First-principles data

1. tetragonal BaMgCoGa$_2$ (P4/mmm, no. 123): MACE-MPA-0 (machine-learned potential) G$_H$ 38.34 GPa, polycrystalline Young's modulus (Hill) 93.87 GPa, C$_{11}$ 150.9 GPa, C$_{12}$ 13.50 GPa, C$_{13}$ 13.13 GPa, C$_{33}$ 130.6 GPa